DFT results

Crystal & Case & Functional & Remark & Molecular E$_{ads}$, negative for exothermic adsorption [eV] \\
\hline
amorphous HfO$_2$ with 6.7 OH per 100 Å² of surface & (cyclopentadienyl)trimethoxohafnium adsorbed on a full inhibitor layer of acetylacetone (enol) (bound by Hacac + OH* → C5H7O2* + H2O; 3.3 per nm²), 1.19 nm² cell & r2SCAN+rVV10 & not checked against measurements; one patch of a glass that a learned potential made & -0.73 \\
native cobalt oxide, modelled as wurtzite CoO(0001) with 5.7 bridging OH/nm² & tricarbonyl(trimethylenemethane)ruthenium adsorbed on a full inhibitor layer of aniline (bound by aniline + OH* → C6H6N* + H2O; 3.6 per nm²), less one molecule per cell,, 1.40 nm² cell & optB88-vdW//r2SCAN+rVV10 & not checked against measurements; this method nearly closes the oxide's gap & -0.80 \\
bare (100) face of TiN & HfCl4 adsorbed on a full inhibitor layer of bis(dimethylamino)dimethylsilane (bound by SiMe2(NMe2)2 → SiC4H12N* + C2H6N*; 1.1 per nm²), less one molecule per cell,, 1.78 nm² cell & optB88-vdW//r2SCAN+rVV10 & not checked against measurements & -3.47 \\
bare Mo(110) surface & MoF6 adsorbed on a full inhibitor layer of acetic acid (bound by AcOH → C2H3O* + O* + ½ H2; 3.9 per nm²), 1.54 nm² cell & r2SCAN+rVV10 & not checked against measurements; the adsorbed precursor is ionized, so this holds only at about one per cell & -1.28 \\
amorphous SiO$_2$ with 4.1 OH per 100 Å² of surface & dicarbonyl(methylcyclopentadienyl)(nitrosyl)molybdenum adsorbed on a full inhibitor layer of acetic acid (bound by AcOH + OH* → C2H3O2* + H2O; 3.4 per nm²), less one molecule per cell,, 1.45 nm² cell & rev-vdW-DF2//r2SCAN+rVV10 & not checked against measurements; one patch of a glass that a learned potential made; the slab has a lower form & -0.63 \\
bare Ru(0001) surface & tricarbonyl(trimethylenemethane)ruthenium adsorbed on a full inhibitor layer of diethyl disulfide (bound by Et2S2 → 2 C2H5S*; 2.5 per nm²), less one molecule per cell,, 1.57 nm² cell & r2SCAN+rVV10 & not checked against measurements & -1.55 \\
bare W(110) & tetrakis(ethylmethylamido)hafnium adsorbed on a full inhibitor layer of butanethiol (bound by BuSH → C4H9S* + ½ H2; 6.1 per nm²), less one molecule per cell,, 1.48 nm² cell & r2SCAN+rVV10 & not checked against measurements; the reference layer relaxed to a lower form & -0.72 \\
bare (110) face of NiAl & MoCl5 adsorbed on a full inhibitor layer of butanethiol (bound by BuSH → C4H9S* + ½ H2; 6.5 per nm²), 0.92 nm² cell & optB88-vdW//r2SCAN+rVV10 & not checked against measurements; the adsorbed precursor is ionized, so this holds only at about one per cell & -1.27 \\